First-principles data

When AgPdAuF₆ in #102 is calculated with r2SCAN, the DOS effective mass m_d* of the conduction band is 2.0 m₀, the effective density of states in the conduction band at 300 K is 6.9e+19 cm⁻³, the energy separation to the next conduction band is 0.00 eV, the m_h is 7.5 m₀, the m_h* (DOS) is 16 m₀ and the effective valence band density of states (300 K) is 1.6e+21 cm⁻³. When Ho2SiI2 in R-3m is calculated with r2SCAN+rVV10, the DOS effective mass m_d* of the conduction band is 1.6 m₀, the effective density of states in the conduction band at 300 K is 5e+19 cm⁻³, the energy separation to the next conduction band is 2.62 eV, the m_h is 0.82 m₀, the m_h* (DOS) is 1.8 m₀ and the effective valence band density of states (300 K) is 6e+19 cm⁻³. We ran r2SCAN+rVV10 on C₁₀H₁₁NOS in #2 and found that its DOS effective mass m_d* of the conduction band is 4.2 m₀, its effective density of states in the conduction band at 300 K is 2.2e+20 cm⁻³, its energy separation to the next conduction band is 0.17 eV, its m_h is 7.1 m₀, its m_h* (DOS) is 7.8 m₀ and its effective valence band density of states (300 K) is 5.5e+20 cm⁻³. When K₂MgSnTe₄ in #121 is calculated with r2SCAN+rVV10, the DOS effective mass m_d* of the conduction band is 0.39 m₀, the effective density of states in the conduction band at 300 K is 6e+18 cm⁻³, the energy separation to the next conduction band is 2.14 eV, the m_h is 0.72 m₀, the m_h* (DOS) is 2.0 m₀ and the effective valence band density of states (300 K) is 7.4e+19 cm⁻³. When PuBO₃ in #11 is calculated with r2SCAN, the DOS effective mass m_d* of the conduction band is 3.7 m₀, the effective density of states in the conduction band at 300 K is 1.8e+20 cm⁻³, the spacing of the two lowest conduction bands in the spin channel of the CBM is 0.27 eV, the energy of the opposite-spin conduction band minimum above the CBM is 1.36 eV, the m_h is 20 m₀ and the m_h* (DOS) is 18 m₀. When TlUF₆ in #225 is calculated with r2SCAN+U, the DOS effective mass m_d* of the conduction band is 47 m₀, the effective density of states in the conduction band at 300 K is 8.1e+21 cm⁻³, the spacing of the two lowest conduction bands in the spin channel of the CBM is 0.00 eV, the energy of the opposite-spin conduction band minimum above the CBM is 0.06 eV, the m_h* (DOS) is 31 m₀ and the effective valence band density of states (300 K) is 4.2e+21 cm⁻³. We ran r2SCAN on RbLa₂Ti₂NbO₁₀ in #99 and found that its DOS effective mass m_d* of the conduction band is 1.1 m₀, its effective density of states in the conduction band at 300 K is 2.9e+19 cm⁻³, its energy separation to the next conduction band is 0.32 eV, its m_h is 3.8 m₀, its m_h* (DOS) is 11 m₀ and its effective valence band density of states (300 K) is 9.7e+20 cm⁻³. When KLiCN₂ in #13 is calculated with r2SCAN, the DOS effective mass m_d* of the conduction band is 0.96 m₀, the effective density of states in the conduction band at 300 K is 2.4e+19 cm⁻³, the energy separation to the next conduction band is 0.32 eV, the m_h is 2.1 m₀, the m_h* (DOS) is 4.0 m₀ and the effective valence band density of states (300 K) is 2e+20 cm⁻³. We ran r2SCAN on Li3PuO4 in I4/mmm and found that its DOS effective mass m_d* of the conduction band is 13 m₀, its effective density of states in the conduction band at 300 K is 1.2e+21 cm⁻³, its spacing of the two lowest conduction bands in the spin channel of the CBM is 0.14 eV, its m_h is 3.5 m₀, its m_h* (DOS) is 6.1 m₀ and its effective valence band density of states (300 K) is 3.8e+20 cm⁻³. When Tl3Pr2PmS6 in C2/m is calculated with r2SCAN+rVV10, the DOS effective mass m_d* of the conduction band is 2.9 m₀, the effective density of states in the conduction band at 300 K is 1.2e+20 cm⁻³, the energy separation to the next conduction band is 0.22 eV, the m_h is 0.36 m₀, the m_h* (DOS) is 0.37 m₀ and the effective valence band density of states (300 K) is 5.6e+18 cm⁻³. We ran r2SCAN+U on Ni(BF₄)F in #15 and found that its DOS effective mass m_d* of the conduction band is 30 m₀, its effective density of states in the conduction band at 300 K is 4.2e+21 cm⁻³, its spacing of the two lowest conduction bands in the spin channel of the CBM is 0.38 eV, its m_h is 4.3 m₀, its m_h* (DOS) is 16 m₀ and its effective valence band density of states (300 K) is 1.6e+21 cm⁻³. When FrSbO₃ in #148 is calculated with r2SCAN+rVV10, the DOS effective mass m_d* of the conduction band is 0.36 m₀, the effective density of states in the conduction band at 300 K is 5.4e+18 cm⁻³, the energy separation to the next conduction band is 2.04 eV, the m_h is 6.2 m₀, the m_h* (DOS) is 19 m₀ and the effective valence band density of states (300 K) is 2.1e+21 cm⁻³. We ran r2SCAN+rVV10 on C₉H₁₉O₅P in #2 and found that its DOS effective mass m_d* of the conduction band is 1.1 m₀, its effective density of states in the conduction band at 300 K is 2.7e+19 cm⁻³, its energy separation to the next conduction band is 0.56 eV, its m_h is 3.4 m₀, its m_h* (DOS) is 4.8 m₀ and its effective valence band density of states (300 K) is 2.7e+20 cm⁻³. When LiTl₂AgTe₄ in #82 is calculated with r2SCAN+rVV10, the DOS effective mass m_d* of the conduction band is 0.073 m₀, the effective density of states in the conduction band at 300 K is 5e+17 cm⁻³, the energy separation to the next conduction band is 0.97 eV, the m_h is 0.60 m₀, the m_h* (DOS) is 1.7 m₀ and the effective valence band density of states (300 K) is 5.8e+19 cm⁻³. We ran r2SCAN+rVV10 on C₂₄H₂₄MnN₆O₈S₂ in #2 and found that its DOS effective mass m_d* of the conduction band is 4.8 m₀, its effective density of states in the conduction band at 300 K is 2.7e+20 cm⁻³, its spacing of the two lowest conduction bands in the spin channel of the CBM is 0.07 eV, its energy of the opposite-spin conduction band minimum above the CBM is 0.03 eV, its m_h is 2.0 m₀ and its m_h* (DOS) is 2.1 m₀. We ran r2SCAN on Lu₂MoO₆ in #15 and found that its DOS effective mass m_d* of the conduction band is 8.4 m₀, its effective density of states in the conduction band at 300 K is 6.1e+20 cm⁻³, its energy separation to the next conduction band is 0.00 eV, its m_h is 2.6 m₀, its m_h* (DOS) is 6.9 m₀ and its effective valence band density of states (300 K) is 4.5e+20 cm⁻³. When C₄H₁₀K₂O₁₂P₄Zn₂ in #2 is calculated with r2SCAN+rVV10, the DOS effective mass m_d* of the conduction band is 0.72 m₀, the effective density of states in the conduction band at 300 K is 1.5e+19 cm⁻³, the energy separation to the next conduction band is 0.80 eV, the m_h is 11 m₀, the m_h* (DOS) is 7.2 m₀ and the effective valence band density of states (300 K) is 4.9e+20 cm⁻³. When Be2SeS in I-42d is calculated with r2SCAN, the DOS effective mass m_d* of the conduction band is 0.73 m₀, the effective density of states in the conduction band at 300 K is 1.6e+19 cm⁻³, the energy separation to the next conduction band is 0.00 eV, the m_h is 0.68 m₀, the m_h* (DOS) is 1.2 m₀ and the effective valence band density of states (300 K) is 3.3e+19 cm⁻³. We ran r2SCAN+rVV10 on Ba2Ag2SbAs in P-6m2 and found that its DOS effective mass m_d* of the conduction band is 0.098 m₀, its effective density of states in the conduction band at 300 K is 7.7e+17 cm⁻³, its energy separation to the next conduction band is 0.64 eV, its m_h is 0.18 m₀, its m_h* (DOS) is 0.36 m₀ and its effective valence band density of states (300 K) is 5.3e+18 cm⁻³. When Ca₃Fe₂TiO₈ in #4 is calculated with r2SCAN+U, the DOS effective mass m_d* of the conduction band is 7.7 m₀, the effective density of states in the conduction band at 300 K is 5.3e+20 cm⁻³, the spacing of the two lowest conduction bands in the spin channel of the CBM is 0.00 eV, the m_h is 1.7 m₀, the m_h* (DOS) is 3.0 m₀ and the effective valence band density of states (300 K) is 1.3e+20 cm⁻³. When MgCdGeCl₆ in #102 is calculated with r2SCAN+rVV10, the DOS effective mass m_d* of the conduction band is 3.8 m₀, the effective density of states in the conduction band at 300 K is 1.8e+20 cm⁻³, the energy separation to the next conduction band is 0.00 eV, the m_h is 1.5 m₀, the m_h* (DOS) is 9.3 m₀ and the effective valence band density of states (300 K) is 7.2e+20 cm⁻³. When Hg3HfO2F6 in R-3m is calculated with r2SCAN+rVV10, the DOS effective mass m_d* of the conduction band is 0.38 m₀, the effective density of states in the conduction band at 300 K is 5.9e+18 cm⁻³, the energy separation to the next conduction band is 4.27 eV, the m_h is 2.5 m₀, the m_h* (DOS) is 6.5 m₀ and the effective valence band density of states (300 K) is 4.2e+20 cm⁻³. We ran r2SCAN+U on MgCo₄O₈ in #12 and found that its DOS effective mass m_d* of the conduction band is 9.5 m₀, its effective density of states in the conduction band at 300 K is 7.3e+20 cm⁻³, its spacing of the two lowest conduction bands in the spin channel of the CBM is 0.00 eV, its m_h is 3.9 m₀, its m_h* (DOS) is 5.2 m₀ and its effective valence band density of states (300 K) is 3e+20 cm⁻³. When Cs₃YU₂Se₆ in #12 is calculated with r2SCAN+rVV10, the DOS effective mass m_d* of the conduction band is 1.1 m₀, the effective density of states in the conduction band at 300 K is 2.7e+19 cm⁻³, the spacing of the two lowest conduction bands in the spin channel of the CBM is 0.22 eV, the m_h is 24 m₀, the m_h* (DOS) is 14 m₀ and the effective valence band density of states (300 K) is 1.3e+21 cm⁻³.